First-principles data

We ran PBEsol on an F guest atom in an interstitial hole of the asymmetric 70° (10 -6 -4 1)/(8 -6 -2 -9) grain boundary of A3 (hcp) Ru (MLIP stability rank 1/79 (rank 1 most stable), solute coverage 0.99 atoms/nm²) (remark: not checked against measurements; the solute changed the boundary's structure) and found that its segregation energy from its most stable site in bulk Ru (negative if bound) is -2.81 eV.